When Ti4Ta3Hg2B12 in R-3m is calculated with DFT-r2SCAN, the density ρ is 9.73 g cm⁻³, the decomposition energy (negative if stable) is 84 meV atom⁻¹, the crystal binding energy relative to isolated atoms is 6.45 eV/atom and the electronic density of states at the Fermi level N(EF) is 0.25 per eV per atom.
We ran DFT-r2SCAN on the (001) surface plane of PbO in P4/nmm and found that its ionization energy is 4.41 eV.
We ran r²SCAN+rVV10 on the (11-1) surface plane of Cu2HfI6 in Pc and found that its surface energy γ is 0.20 J m-2.
We ran DFT-r2SCAN on the (0001) surface plane of ZnB6N6 in P-62m and found that its surface energy γ is 0.06 J m-2.
When Er3Zn4Si4 in Fmm2 is calculated with DFT-r2SCAN, the enthalpy of formation is -0.52 eV/atom.
We ran DFT-r2SCAN on YHfGe2 in Pmn2_1 and found that its modulus of elasticity in shear is 48 GPa and its elastic modulus (E) is 124 GPa.
We ran the study of doping limits (r²SCAN+rVV10, against HSE06's band edges) on Sr3SnI2 in C2/m and found that its p-type doping limit above the VBM is -0.18 eV and its depth of the n-type pinning level below the bottom of the conduction band is -0.45 eV.
When Ba3SrAg8Si4S16 in P222 is calculated with r²SCAN+rVV10, the density ρ is 4.61 g cm⁻³, the decomposition energy (negative if stable) is 0 meV atom⁻¹ and the crystal binding energy relative to isolated atoms is 4.25 eV/atom.
When the (111) surface plane of Hf4Pt4InSb3 in P-43m is calculated with DFT-r2SCAN, the surface energy γ is 1.08 J m-2.
We ran r²SCAN+rVV10 on In2SbTe in R3m and found that its bulk modulus B is 37 GPa.
When Ba2WRe2O12 in C2/c is calculated with DFT-PBEsol, the modulus of elasticity in shear is 14 GPa and the elastic modulus (E) is 37 GPa.
We ran DFT-r2SCAN on Y2Au2In in P4/mbm and found that its atomic volume is 23.4 Å^3/atom.
We ran r²SCAN+U on Cu3Ni16O19 in R3 and found that its bulk modulus B is 207 GPa.
When the (10-10) surface plane of Ca2Pd3Ag14 in R-3m is calculated with DFT-r2SCAN, the surface energy γ is 0.99 J m-2.
When the (0001) surface plane of GeSi7 in R-3m is calculated with DFT-r2SCAN, the surface energy γ is 1.35 J m-2.
When the (112) surface plane of Sr2YNbO6 in P2_1/c is calculated with DFT-r2SCAN, the surface energy γ is 1.18 J m-2.